Simulation summary

Crystal & Symmetry & Case & observed & Theory & Remark & Electron affinity [eV] \\
\hline
SnGe$_{2}$Se$_{3}$ & P3m1 & (11$\bar{2}$0) surface plane, 4.0-Å-thick slab & - & HSE06 & - & 3.62 \\
BN & P$\bar{6}$m2 & 2D form, 2 layers thick & BN (cubic, F-43m): electron affinity -0.3 eV & rev-vdW-DF2 & doubtful & 1.56 \\
beta-GaS & P6$_{3}$/mmc & 2D form, 3 layers thick & - & PBE+D3 & - & 4.01 \\
C & Fd$\bar{3}$m & (111) surface plane, d$_{slab}$ = 16.4 Å, hydrogen termination & - & HSE06 & - & 0.86 \\
AlAs & - & (110) surface plane, 12.2-Å-thick slab & AlAs (F-43m): electron affinity 3.5 eV (300 K) & HSE06 & - & 4.09 \\
wurtzite CdSe & P63mc & (10-10) surface, 3.8 Å film & CdSe (hexagonal, P63mc): electron affinity 4.95 eV & WC & - & 3.77 \\
AlOCl & Pmmn & 2D form, 2 layers thick & - & HSE06@PBE & - & 1.39 \\
AlNbO$_{4}$ & Cmmm & (010) surface plane, 6.6-Å-thick slab & - & PBE & - & 4.18 \\
ordered MoS$_{1.5}$Se$_{0.5}$ & - & 2D form & - & revTPSS & doubtful & 3.88 \\
ordered PbS$_{0.8}$Se$_{0.2}$ & C2/m & (100) surface plane, 6.2-Å-thick slab & - & PW91 & - & 3.99 \\
Sc$_{2}$InAl$_{3}$N$_{6}$ & P31m & (10$\bar{1}$0) surface plane, 4.9-Å-thick slab & - & PBEsol & - & 2.75 \\
GaTaC$_{2}$ & R3m & (11$\bar{2}$0) surface plane, 5.2-Å-thick slab & - & PBE0@PBE & - & 3.21 \\
ordered Cd$_{0.5}$Zn$_{0.5}$Te & P3m1 & (11$\bar{2}$0) surface plane, 6.8-Å-thick slab & - & PBE+D4 & - & 3.37 \\
MoSSe & P$\bar{3}$m1 & 2D form, 2 layers thick & - & PBE+D3(BJ) & doubtful & 4.94 \\
B1 PbSe & - & (001) surface plane, 15.4-Å-thick slab & PbSe (Fm-3m): electron affinity 4.2 eV & r2SCAN & - & 3.62 \\
cubic BaCl$_{2}$ & Fm$\bar{3}$m & (111) surface plane, 4.2-Å-thick slab & - & r2SCAN & - & 1.47 \\
h-MgO & P6$_{3}$/mmc & (11$\bar{2}$0) surface plane, 8.8-Å-thick slab & MgO (Fm-3m): electron affinity 0.85 eV & LDA & - & 2.37 \\
CuPt-ordered Ga2PAs & R3m & (11-20) surface, 4.0 Å film & - & PBE0@PBE & - & 3.03 \\
Ge$_{2}$Sc$_{2}$Se$_{2}$Te$_{3}$ & Cm & (010) surface plane, 8.5-Å-thick slab & - & PBEsol & - & 3.89 \\
Ge$_{2}$CO$_{2}$ & I$\bar{4}$m2 & 2D form, 5 layers thick & - & PBE+D3(BJ) & - & 6.03 \\
ordered Sn$_{0.5}$Ge$_{0.5}$O$_{2}$ & Cmmm & (010) surface plane, 6.6-Å-thick slab & - & r2SCAN+rVV10 & - & 6.43 \\
In$_{2}$CS & R3m & (11$\bar{2}$0) surface plane, 3.8-Å-thick slab & - & PBE & - & 4.11 \\
ordered Ge$_{0.5}$Si$_{0.5}$O$_{2}$ & Pmn2$_{1}$ & (100) surface plane, 7.0-Å-thick slab & - & PBE0@PBE & - & 5.08 \\
KInS$_{2}$ & R$\bar{3}$m & (11$\bar{2}$0) surface plane, 3.9-Å-thick slab & - & PBEsol & - & 2.67 \\